Calculated properties

compound & case & method & remark & normal stress along the film's 2.98 Å in-plane cell edge for bulk material under identical strain (compression negative) [GPa] & tension-positive in-plane stress of the strain-matched bulk at right angles to the 2.98 Å cell edge [GPa] & magnitude of the in-plane shearing stress parallel to the cell's 2.98 Å side in a bulk crystal under identical strain [GPa] & surface stress component parallel to the 2.98 Å lattice vector (positive = tensile) [N/m] & surface stress σ$_{s}$ perpendicular to the 2.98 Å cell vector (negative if compressive) [N/m] & surface shear stress magnitude along the 2.98 Å cell vector [N/m] \\
\hline
a free-standing (001) film of 6 cation layers cut from β (C2/m) Ga2O3 & indexed on a 12.2 × 3.0 × 5.8 Å cell, at -2% biaxial strain, bare & r2SCAN+rVV10 & not checked against measurements & -8.54 & -4.92 & 0.00 & 2.25 & 9.90 & 0.01 \\